EAM (force field) predicts that monoclinic CoAg₂Cu (#10) has a bulk modulus B of 135 GPa. SevenNet-l3i5 (machine-learned potential) gives rhombohedral InAl₄N₅ (#166) a bulk modulus B of 259 GPa. SevenNet-0 (machine-learned potential) predicts that tetragonal Sr₂ZrTaO₆ (#123) has a bulk modulus B of 160 GPa. SevenNet-l3i5 (machine-learned potential) gives monoclinic Mg₃CdCu₂Te₆ (#6) a bulk modulus B of 31 GPa.